First-principles data

Sc(MeCp)3 adsorbed on Al/Sc-terminated Al3Sc(111) precovered with 3.4 C2H5 per nm², in-plane cell area 2.03 nm² by rev-vdW-DF2 (remark: this method missed its lab check on clean surfaces; the surface itself rearranges; the layer rearranges into a higher form than its reference, and a lower one may exist) => binding energy to the surface (negative if bound) -0.76 eV, ΔE<sub>ads</sub> relative to the clean surface (positive = weaker adsorption) 0.88 eV
CH3OH adsorbed on Mo(110) precovered with 1.1 PhMe per nm², in-plane cell area 1.75 nm² by optB88-vdW//rev-vdW-DF2 (remark: the same calculation in rev-vdW-DF2 missed its lab check on clean surfaces) => binding energy to the surface (negative if bound) -0.79 eV
Rh(acac)(CO)2 adsorbed on Rh(111) precovered with 3.8 CO per nm², 1.57 nm² cell, acac: acetylacetonate by optB88-vdW//rev-vdW-DF2 (remark: the same calculation in rev-vdW-DF2 missed its lab check on clean surfaces) => binding energy to the surface (negative if bound) -3.59 eV, ΔE<sub>ads</sub> relative to the clean surface (positive = weaker adsorption) -0.31 eV
acetylacetone (enol) adsorbed on GaN(10-10), with one NH2 on each top Ga and one H on each top N, coverage 1.01 per nm², intact by ωB97M-V//r2SCAN+rVV10 (remark: not checked against measurements; at best metastable, as a reacted form is lower in r2SCAN+rVV10) => ΔE<sub>ads</sub> (negative means binding) -0.62 eV